a-Al2O3 with OH coverage of 7.2 nm⁻², P atom (bonded to 3 O and C) of intact adsorbed BuPO3H2, adsorbate coverage of 0.45 per nm² by PBEsol ΔSCF on r2SCAN+rVV10 geometries (remark: its lab check passed, but had no case like this; one small patch, and a learned potential made the glass; the surface is metastable, as it has a lower form) → P 2p3/2 core ionization energy (relative to the vacuum level of the surface with no adsorbate, calibrated using one experimental peak) 138.89 eV
ZrO2(-111) (monoclinic, clean surface), P atom (in Cl2P; bonded to 2 Cl, and to O of the surface) of reacted PCl3 (split into Cl2P (on O and Zr) and Cl (on Zr)), adsorbate coverage of 0.75 per nm² by PBEsol ΔSCF on r2SCAN+rVV10 geometries (remark: its lab check passed, but had no case like this; other products may be lower) → P 2p3/2 core ionization energy (relative to the vacuum level of the surface with no adsorbate, calibrated using one experimental peak) 138.17 eV
bare GaN(10-10), P atom (bonded to 3 H, and to Ga of the surface) of intact adsorbed PH3, coverage 1.01 per nm² by PBEsol ΔSCF on r2SCAN+rVV10 geometries (remark: its lab check passed, but had no case like this) → P 2p3/2 core ionization energy (relative to the vacuum level of the surface with no adsorbate, calibrated using one experimental peak) 136.73 eV